First-principles data

At the r2SCAN level, KF2 (space group I4/mmm) shows a calculated band-gap energy of 0.0 eV.